DFT results

Q: What does PBEsol give for tetragonal In4PAs3 (space group #115)?
A: The atomic volume is 27.5 Å³ per atom.

Task: estimate the BEEF-vdW result for tetragonal aluminum monophosphide (space group #136).
Answer: computed minimum vertical band gap 2.053 eV
When AlP (phase not stated) is measured, the smallest direct gap is 3.62 eV (77 K).